{"compound": "2H-AlN", "system": "point defect Se_{N}, charge -1", "method": "PBEsol", "selenium–aluminum distance for the 2 closest aluminum neighbors [angstrom]": 2.28, "Se–Al stretching force constant for the 2 nearest Al neighbors [eV/Å²]": 10.3, "d(Se–Al) for the 3rd nearest Al atom [angstrom]": 2.33, "k_stretch(Se–Al) for the 3rd nearest Al [eV/Å²]": 7.8, "4th shortest Se–Al interatomic distance [angstrom]": 2.39, "spring constant along the line from selenium to the 4th closest aluminum atom [eV/Å²]": 5.8}